| Formula | Symmetry | Case | Theory | Result |
|---|---|---|---|---|
| Sr₂Mg₂HfScPt₄ | C222, no. 21 | - | MACE-MPA-0 (machine-learned potential) | formation energy -0.9 eV/atom |
| Ir₂ZnGe | Fm-3m, no. 225 | constrained to the Ni₂ZnGe lattice | HSE06 | density of states within about 0.2 eV of the Fermi level 0.186 states/eV per atom; mean Fermi velocity 5.982 10⁵ m/s |